rev-vdW-DF2 run on Pt(MeCp)Me3 on bare Ru(0001), molecular adsorption, coverage 0.99 nm⁻² (remark: partly dissociated, with a bond stretched by over 18%; at best metastable, as a reacted form is lower in r2SCAN+rVV10) finished: shortest bond from adsorbate Pt to surface Ru = 2.67 Å